## BaMg11Au (C2/m), (11-1) surface
DFT (r2SCAN) results
surface energy γ: 0.7 J/m2

## tetragonal magnesium ruthenium silicide MgRu4Si3 (P4/mmm, no. 123), (001) slab
DFT (r2SCAN) results
WF: 3.6 eV

## tetragonal yttrium copper telluride Y5CuTe4 (I4/m, no. 87)
r2SCAN+rVV10 results
modulus of rigidity: 36 GPa
Young's modulus: 90 GPa

## monoclinic Fe-Ni compound Fe2Ni3 (C2/m, no. 12)
DFT (r2SCAN) results
maximum atomic magnetic moment μ_max: 3.03 μB
magnetization: 1.67 T
magnitude of the spin polarization at the Fermi level: 59 %
energy of the lowest non-ferromagnetic order relative to the ferromagnetic state: 88 meV per magnetic atom
measured: Fe0.4Ni0.6 (alloy, Fm-3m): saturation moment per atom 1.45 μB

## orthorhombic CaB2C6 (Cmmm, no. 65)
r2SCAN+rVV10 results
D_calc: 2.16 g/cm3
energy relative to competing phases: 32 meV per atom
atomisation energy per atom: 7.00 eV atom⁻¹
electronic density of states at the Fermi level N(EF): 0.00 per eV per atom

## FeCo2Ni8 (C2/m)
DFT (r2SCAN) results
maximum atomic magnetic moment μ_max: 3.10 μB
magnetization: 1.23 T
magnitude of the spin polarization at the Fermi level: 65 %
energy of the lowest non-ferromagnetic order relative to the ferromagnetic state: 60 meV per magnetic atom

## monoclinic gallium tin oxide Ga4SnO8 (C2/m, no. 12)
r2SCANh results
volume per atom: 11 Å³/atom

## orthorhombic yttrium(III) telluride (Y2Te3) (Fddd, no. 70)
hybrid DFT (HSE06) results
net spin moment: 0.0 μB per atom